Computed values

Compound	experimental value	Theory	Calculated band gap [eV]
8H-SiC	band gap = 2.86 eV (8H, indirect, exciton gap)	TASK	2.43